Relaxed structures from a DFT study of interstitial Cu at the Ga core of the 30° Shockley partial in GaP (F-43m)

They can include metastable forms and reference structures, such as a clean host or a free molecule. Learned potentials proposed many of the starting structures, and made any amorphous part.

The defect in the perfect supercell (CuGa288P288, net moment 1 μB), relaxed in r2SCAN:
577
Lattice="20.0321 -18.8864 0 20.0321 18.8864 0 0 0 15.4207" pbc="T T T"
P 20.029 -16.527 0
Ga 22.255 -15.742 -0.001
P 15.571 -13.376 0.002
P 22.251 -13.381 0
Ga 17.793 -12.59 0.005
Ga 24.479 -12.602 0.001
P 11.129 -10.226 -0.001
P 17.793 -10.229 0.005
P 24.489 -10.237 0.003
Ga 13.354 -9.44 0
Ga 20.015 -9.443 0.008
Ga 26.708 -9.424 0
P 13.358 -7.08 -0.001
P 20.037 -7.081 -0.001
Ga 8.906 -6.294 -0.001
Ga 15.584 -6.293 -0.001
P 8.907 -3.933 -0.001
P 15.584 -3.932 -0.001
P 22.262 -3.931 0
P 35.618 -3.93 0.001
Ga 4.455 -3.15 0
Ga 11.133 -3.148 -0.001
Ga 17.811 -3.146 -0.002
Ga 24.484 -3.129 0.003
Ga 31.164 -3.14 -0.001
P 4.454 -0.791 0.001
P 11.133 -0.788 0
P 17.809 -0.785 -0.001
P 24.482 -0.771 0.004
P 31.162 -0.779 0
P 37.84 -0.785 0
Ga 0.001 -0.001 0
Ga 6.68 -0.006 0
Ga 13.358 0.001 -0.001
Ga 20.035 0.002 -0.001
Ga 26.709 0.013 0.002
Ga 33.387 0.005 0
P 6.679 2.354 0.002
P 13.358 2.362 0
P 20.034 2.363 -0.001
P 26.709 2.372 0.001
P 33.383 2.365 0
Ga 8.908 3.132 0.007
Ga 15.584 3.15 -0.001
Ga 35.608 3.15 0.001
Ga 22.259 3.153 -0.001
Ga 28.935 3.156 0
P 8.912 5.489 0.018
P 15.585 5.511 0
P 22.259 5.513 -0.001
P 28.934 5.516 0
Ga 11.132 6.296 0
Ga 17.81 6.298 0
Ga 24.484 6.3 -0.001
Ga 31.159 6.301 0
P 11.145 8.661 0.008
P 17.812 8.659 0.001
P 24.485 8.66 -0.001
Ga 20.037 9.446 0
Ga 26.711 9.447 -0.001
Ga 13.37 9.45 0.003
P 13.363 11.811 0
P 20.036 11.806 0
P 26.713 11.807 -0.001
Ga 15.588 12.596 0
Ga 22.262 12.592 0
P 22.261 14.951 0
Ga 17.811 15.741 0
Ga 18.918 -15.737 1.927
P 18.916 -13.376 1.928
P 25.597 -13.38 1.928
Ga 14.461 -12.588 1.929
Ga 21.141 -12.589 1.928
P 14.463 -10.227 1.929
P 21.145 -10.229 1.926
P 27.823 -10.227 1.923
Ga 10.016 -9.44 1.926
Ga 16.687 -9.44 1.931
Ga 23.373 -9.441 1.928
Ga 30.048 -9.436 1.928
P 10.019 -7.08 1.926
P 16.696 -7.079 1.927
P 23.376 -7.08 1.925
P 30.053 -7.076 1.926
Ga 12.245 -6.294 1.926
Ga 18.924 -6.293 1.926
Ga 25.602 -6.289 1.925
Ga 32.279 -6.29 1.927
P 5.568 -3.934 1.927
P 12.246 -3.934 1.926
P 18.922 -3.932 1.927
P 25.598 -3.927 1.926
P 32.277 -3.929 1.926
Ga 7.794 -3.149 1.927
Ga 14.471 -3.146 1.926
Ga 21.148 -3.146 1.926
Ga 27.824 -3.142 1.926
Ga 34.502 -3.144 1.927
P 1.115 -0.786 1.927
P 7.794 -0.789 1.928
P 14.471 -0.785 1.926
P 21.147 -0.784 1.927
P 27.822 -0.781 1.927
P 34.501 -0.783 1.927
Ga 3.341 0 1.927
Ga 10.021 -0.006 1.929
Ga 16.697 0.002 1.926
Ga 23.37 0.01 1.93
Ga 30.048 0.005 1.927
Ga 36.726 0.002 1.927
P 3.339 2.361 1.926
P 10.022 2.354 1.932
P 16.696 2.363 1.927
P 23.37 2.37 1.929
P 30.046 2.366 1.927
P 36.724 2.363 1.927
Ga 5.566 3.146 1.927
Ga 12.245 3.149 1.927
Ga 18.922 3.15 1.926
Ga 25.595 3.155 1.928
Ga 32.271 3.152 1.928
P 12.246 5.512 1.928
P 18.922 5.511 1.927
P 25.596 5.515 1.927
P 32.269 5.512 1.928
Ga 7.79 6.297 1.93
Ga 14.472 6.298 1.928
Ga 21.147 6.3 1.926
Ga 27.821 6.301 1.927
P 14.476 8.659 1.931
P 21.149 8.66 1.927
P 27.823 8.661 1.926
Ga 16.701 9.447 1.929
Ga 23.374 9.447 1.927
P 16.7 11.807 1.928
P 23.375 11.806 1.927
Ga 18.925 12.594 1.927
Ga 25.6 12.592 1.927
P 18.924 14.954 1.927
Ga 21.149 15.74 1.927
P 20.032 -16.524 3.854
Ga 22.258 -15.738 3.854
P 15.577 -13.375 3.854
P 22.257 -13.377 3.854
Ga 17.803 -12.588 3.854
Ga 24.483 -12.59 3.854
P 11.126 -10.227 3.854
P 17.806 -10.227 3.854
P 24.486 -10.229 3.854
Ga 13.35 -9.44 3.854
Ga 20.033 -9.441 3.854
Ga 26.713 -9.44 3.854
P 13.357 -7.08 3.854
P 20.036 -7.08 3.854
P 26.713 -7.078 3.854
Ga 8.907 -6.294 3.854
Ga 15.583 -6.292 3.854
Ga 22.263 -6.294 3.854
Ga 28.938 -6.29 3.854
P 8.908 -3.935 3.854
P 15.583 -3.932 3.854
P 22.261 -3.932 3.854
P 28.937 -3.929 3.854
P 35.616 -3.931 3.854
Ga 11.134 -3.151 3.854
Ga 4.455 -3.147 3.854
Ga 17.809 -3.146 3.854
Ga 24.487 -3.142 3.854
Ga 31.163 -3.143 3.854
P 4.455 -0.786 3.854
P 11.135 -0.792 3.854
P 17.808 -0.785 3.854
P 24.483 -0.781 3.854
P 31.161 -0.782 3.854
P 37.84 -0.784 3.854
Ga 0.001 0.002 3.854
Ga 6.681 -0.001 3.854
Ga 13.359 0.001 3.854
Ga 20.034 0.002 3.854
Ga 26.709 0.005 3.854
Ga 33.387 0.004 3.854
P 6.679 2.36 3.854
P 13.358 2.363 3.854
P 20.033 2.364 3.854
P 26.708 2.366 3.854
P 33.385 2.364 3.854
Ga 8.905 3.147 3.854
Ga 15.584 3.149 3.854
Ga 22.257 3.156 3.854
Ga 28.933 3.153 3.854
Ga 35.611 3.151 3.854
P 8.905 5.51 3.854
P 15.585 5.511 3.854
P 22.258 5.515 3.854
P 28.932 5.513 3.854
Ga 11.13 6.299 3.854
Ga 17.811 6.298 3.854
Ga 24.484 6.301 3.854
Ga 31.157 6.299 3.854
P 11.131 8.66 3.854
P 17.814 8.659 3.854
P 24.486 8.661 3.854
Ga 13.358 9.448 3.854
Ga 20.038 9.447 3.854
Ga 26.711 9.447 3.854
P 13.36 11.809 3.854
P 20.037 11.807 3.854
P 26.713 11.806 3.854
Ga 15.586 12.595 3.854
Ga 22.263 12.593 3.854
P 22.262 14.954 3.854
Ga 17.809 15.741 3.854
Ga 18.918 -15.737 5.781
P 18.915 -13.376 5.781
P 25.597 -13.38 5.781
Ga 14.461 -12.588 5.779
Ga 21.141 -12.589 5.78
P 14.463 -10.227 5.779
P 21.145 -10.229 5.782
P 27.823 -10.227 5.785
Ga 10.016 -9.44 5.782
Ga 16.687 -9.44 5.778
Ga 23.373 -9.441 5.78
Ga 30.048 -9.436 5.781
P 10.019 -7.08 5.782
P 16.696 -7.079 5.781
P 23.376 -7.08 5.784
P 30.053 -7.076 5.782
Ga 12.245 -6.294 5.782
Ga 18.924 -6.293 5.782
Ga 25.602 -6.289 5.783
Ga 32.279 -6.29 5.782
P 5.568 -3.934 5.781
P 12.246 -3.934 5.783
P 18.922 -3.932 5.782
P 25.598 -3.927 5.782
P 32.277 -3.929 5.782
Ga 7.794 -3.149 5.781
Ga 14.471 -3.146 5.782
Ga 21.148 -3.146 5.782
Ga 27.824 -3.142 5.783
Ga 34.502 -3.144 5.782
P 1.115 -0.786 5.781
P 7.794 -0.789 5.781
P 14.471 -0.785 5.782
P 21.147 -0.784 5.781
P 27.822 -0.781 5.782
P 34.501 -0.783 5.782
Ga 3.341 0 5.782
Ga 10.021 -0.006 5.779
Ga 16.697 0.002 5.782
Ga 23.37 0.01 5.779
Ga 30.048 0.006 5.781
Ga 36.726 0.002 5.781
P 3.339 2.361 5.782
P 10.022 2.354 5.776
P 16.696 2.363 5.782
P 23.37 2.37 5.78
P 30.046 2.366 5.781
P 36.724 2.363 5.781
Ga 5.566 3.146 5.781
Ga 12.245 3.149 5.781
Ga 18.922 3.15 5.782
Ga 25.595 3.155 5.78
Ga 32.271 3.152 5.781
P 12.246 5.512 5.781
P 18.922 5.511 5.782
P 25.596 5.515 5.781
P 32.269 5.512 5.78
Ga 7.79 6.297 5.779
Ga 14.472 6.298 5.781
Ga 21.147 6.3 5.782
Ga 27.821 6.301 5.782
P 14.476 8.659 5.778
P 21.149 8.66 5.782
P 27.823 8.661 5.782
Ga 16.701 9.447 5.78
Ga 23.374 9.447 5.782
P 16.7 11.807 5.781
P 23.375 11.806 5.782
Ga 18.925 12.594 5.781
Ga 25.6 12.592 5.782
P 18.924 14.954 5.781
Ga 21.149 15.74 5.781
P 20.029 -16.527 7.708
Ga 22.255 -15.742 7.71
P 15.571 -13.376 7.706
P 22.251 -13.381 7.708
Ga 17.793 -12.59 7.703
Ga 24.479 -12.602 7.708
P 11.129 -10.226 7.709
P 17.793 -10.229 7.704
P 24.489 -10.237 7.705
Ga 13.354 -9.44 7.709
Ga 20.015 -9.443 7.701
Ga 26.708 -9.424 7.709
P 13.358 -7.08 7.71
P 20.037 -7.081 7.709
P 26.717 -7.069 7.712
Ga 8.906 -6.294 7.71
Ga 15.584 -6.293 7.71
Ga 22.267 -6.294 7.715
Ga 28.944 -6.287 7.712
P 8.907 -3.933 7.71
P 15.584 -3.932 7.71
P 22.262 -3.931 7.709
P 28.939 -3.926 7.711
P 35.618 -3.93 7.708
Ga 4.455 -3.15 7.708
Ga 11.133 -3.148 7.709
Ga 17.811 -3.146 7.71
Ga 24.484 -3.129 7.706
Ga 31.164 -3.14 7.71
P 4.454 -0.791 7.708
P 11.133 -0.788 7.709
P 17.809 -0.785 7.71
P 24.482 -0.771 7.705
P 31.162 -0.779 7.709
P 37.84 -0.785 7.708
Ga 0.001 -0.001 7.709
Ga 6.68 -0.006 7.708
Ga 13.358 0.001 7.709
Ga 20.035 0.002 7.71
Ga 26.709 0.013 7.706
Ga 33.387 0.005 7.709
P 6.679 2.354 7.707
P 13.358 2.362 7.709
P 20.034 2.363 7.71
P 26.709 2.372 7.707
P 33.383 2.365 7.708
Ga 8.908 3.132 7.702
Ga 15.584 3.15 7.709
Ga 35.608 3.15 7.707
Ga 22.259 3.153 7.709
Ga 28.935 3.156 7.708
P 8.912 5.489 7.691
P 15.585 5.511 7.708
P 22.259 5.513 7.71
P 28.934 5.516 7.709
Ga 11.132 6.296 7.709
Ga 17.81 6.298 7.709
Ga 24.484 6.3 7.709
Ga 31.159 6.301 7.709
P 11.145 8.661 7.701
P 17.812 8.659 7.708
P 24.485 8.66 7.71
Ga 20.037 9.446 7.709
Ga 26.711 9.447 7.71
Ga 13.37 9.45 7.705
P 13.363 11.811 7.708
P 20.036 11.806 7.709
P 26.713 11.807 7.709
Ga 15.588 12.596 7.708
Ga 22.262 12.592 7.709
P 22.261 14.951 7.708
Ga 17.811 15.741 7.708
Ga 18.91 -15.743 9.634
P 18.898 -13.382 9.63
P 25.579 -13.392 9.641
Ga 14.464 -12.586 9.636
Ga 21.117 -12.597 9.624
P 14.466 -10.226 9.637
P 21.12 -10.233 9.624
P 27.869 -10.222 9.606
Ga 10.017 -9.44 9.637
Ga 16.691 -9.44 9.636
Ga 23.34 -9.436 9.596
P 10.019 -7.079 9.637
P 16.697 -7.08 9.637
P 23.391 -7.078 9.639
P 30.062 -7.049 9.649
Ga 12.245 -6.294 9.637
Ga 18.924 -6.294 9.637
Ga 25.622 -6.268 9.643
Ga 32.288 -6.279 9.636
P 5.568 -3.934 9.637
P 12.246 -3.933 9.637
P 18.924 -3.933 9.637
P 25.595 -3.907 9.627
P 32.285 -3.918 9.637
Ga 7.793 -3.148 9.637
Ga 14.471 -3.146 9.637
Ga 21.151 -3.146 9.638
Ga 27.823 -3.125 9.634
Ga 34.508 -3.14 9.635
P 1.111 -0.792 9.636
P 7.793 -0.788 9.637
P 14.471 -0.785 9.637
P 21.148 -0.785 9.637
P 27.824 -0.767 9.633
P 34.502 -0.78 9.636
Ga 3.338 -0.01 9.635
Ga 10.019 -0.004 9.636
Ga 16.697 0.002 9.637
Ga 23.372 0.008 9.637
Ga 30.051 0.014 9.635
Ga 36.726 0.001 9.635
P 3.332 2.349 9.637
P 10.02 2.356 9.634
P 16.696 2.363 9.637
P 23.371 2.368 9.637
P 30.048 2.373 9.636
P 36.719 2.361 9.635
Ga 5.56 3.134 9.632
Ga 12.245 3.147 9.636
Ga 18.922 3.15 9.637
Ga 25.596 3.155 9.637
Ga 32.274 3.156 9.636
P 12.248 5.509 9.634
P 18.922 5.511 9.637
P 25.597 5.515 9.637
P 32.272 5.515 9.636
Ga 7.808 6.27 9.623
Ga 14.474 6.298 9.636
Ga 21.147 6.299 9.637
Ga 27.822 6.301 9.637
P 14.479 8.659 9.634
P 21.148 8.66 9.637
P 27.823 8.661 9.637
Ga 16.703 9.446 9.635
Ga 23.373 9.446 9.637
Ga 10.075 9.473 9.636
P 16.699 11.807 9.636
P 23.374 11.806 9.637
Ga 18.924 12.592 9.636
Ga 25.6 12.592 9.637
P 18.922 14.951 9.636
Ga 21.147 15.735 9.636
P 19.997 -16.56 11.565
Ga 22.217 -15.803 11.565
P 22.145 -13.463 11.565
P 15.577 -13.371 11.565
Ga 24.34 -12.714 11.565
Ga 17.8 -12.587 11.565
Ga 26.496 -10.824 11.565
P 24.25 -10.339 11.565
P 11.129 -10.226 11.565
P 17.803 -10.227 11.565
Ga 13.354 -9.44 11.565
Ga 20.029 -9.441 11.565
Cu 27.729 -8.893 11.565
P 13.358 -7.08 11.565
P 20.039 -7.081 11.565
P 26.744 -6.946 11.565
Ga 8.906 -6.294 11.565
Ga 15.584 -6.293 11.565
Ga 22.269 -6.298 11.565
Ga 28.948 -6.183 11.565
P 8.907 -3.934 11.565
P 15.584 -3.932 11.565
P 22.265 -3.934 11.565
P 35.614 -3.934 11.565
P 28.972 -3.846 11.565
Ga 4.455 -3.149 11.565
Ga 11.133 -3.148 11.565
Ga 17.811 -3.146 11.565
Ga 24.489 -3.137 11.565
Ga 31.193 -3.101 11.565
P 4.453 -0.789 11.565
P 11.132 -0.787 11.565
P 17.809 -0.785 11.565
P 24.484 -0.776 11.565
P 31.177 -0.75 11.565
P 37.827 -0.798 11.565
Ga 6.679 -0.001 11.565
Ga 13.358 0.001 11.565
Ga 20.035 0.002 11.565
Ga 26.71 0.011 11.565
Ga 33.4 0.021 11.565
P 6.678 2.359 11.565
P 13.357 2.362 11.565
P 20.034 2.363 11.565
P 26.709 2.371 11.565
P 33.391 2.377 11.565
Ga 8.91 3.136 11.565
Ga 15.583 3.15 11.565
Ga 22.259 3.153 11.565
Ga 28.935 3.156 11.565
Ga 35.614 3.156 11.565
P 8.919 5.498 11.565
P 15.584 5.511 11.565
P 22.259 5.513 11.565
P 28.934 5.515 11.565
Ga 11.142 6.289 11.565
Ga 17.81 6.298 11.565
Ga 24.484 6.3 11.565
Ga 31.16 6.301 11.565
P 11.159 8.655 11.565
P 17.812 8.659 11.565
P 24.485 8.661 11.565
Ga 20.037 9.446 11.565
Ga 26.711 9.447 11.565
Ga 13.379 9.451 11.565
P 13.363 11.811 11.565
P 20.036 11.806 11.565
P 26.712 11.807 11.565
Ga 15.587 12.593 11.565
Ga 22.262 12.592 11.565
P 22.261 14.952 11.565
Ga 17.805 15.732 11.565
Ga 20.018 18.862 11.565
Ga 18.91 -15.743 13.496
P 18.898 -13.382 13.499
P 25.579 -13.392 13.488
Ga 14.464 -12.586 13.493
Ga 21.117 -12.597 13.505
P 14.466 -10.226 13.492
P 21.12 -10.233 13.505
P 27.869 -10.222 13.523
Ga 10.017 -9.44 13.492
Ga 16.691 -9.44 13.493
Ga 23.34 -9.436 13.533
P 10.019 -7.079 13.492
P 16.697 -7.08 13.492
P 23.391 -7.078 13.49
P 30.062 -7.049 13.481
Ga 12.245 -6.294 13.492
Ga 18.924 -6.294 13.492
Ga 25.622 -6.268 13.486
Ga 32.288 -6.279 13.493
P 5.568 -3.934 13.492
P 12.246 -3.933 13.492
P 18.924 -3.933 13.492
P 25.595 -3.907 13.502
P 32.285 -3.918 13.492
Ga 7.793 -3.148 13.492
Ga 14.471 -3.146 13.492
Ga 21.151 -3.146 13.491
Ga 27.823 -3.125 13.495
Ga 34.508 -3.14 13.494
P 1.111 -0.792 13.493
P 7.793 -0.788 13.492
P 14.471 -0.785 13.492
P 21.148 -0.785 13.492
P 27.824 -0.767 13.496
P 34.502 -0.78 13.493
Ga 3.338 -0.01 13.494
Ga 10.019 -0.004 13.493
Ga 16.697 0.002 13.492
Ga 23.372 0.008 13.493
Ga 30.051 0.014 13.494
Ga 36.726 0.001 13.494
P 3.332 2.349 13.493
P 10.02 2.356 13.495
P 16.696 2.363 13.492
P 23.371 2.368 13.492
P 30.048 2.373 13.493
P 36.719 2.362 13.494
Ga 5.56 3.134 13.498
Ga 12.245 3.147 13.493
Ga 18.922 3.15 13.492
Ga 25.596 3.155 13.493
Ga 32.274 3.156 13.493
P 12.248 5.509 13.495
P 18.922 5.511 13.492
P 25.597 5.515 13.492
P 32.272 5.515 13.493
Ga 7.808 6.269 13.506
Ga 14.474 6.298 13.494
Ga 21.147 6.299 13.492
Ga 27.822 6.301 13.492
P 14.479 8.659 13.495
P 21.148 8.66 13.492
P 27.823 8.661 13.492
Ga 16.703 9.446 13.494
Ga 23.373 9.446 13.492
Ga 10.075 9.473 13.493
P 16.699 11.807 13.493
P 23.374 11.806 13.492
Ga 18.924 12.592 13.493
Ga 25.6 12.592 13.492
P 18.922 14.951 13.493
Ga 21.147 15.735 13.493
P 26.717 -7.069 15.418
Ga 22.267 -6.294 15.414
Ga 28.944 -6.287 15.418
P 28.939 -3.926 15.418
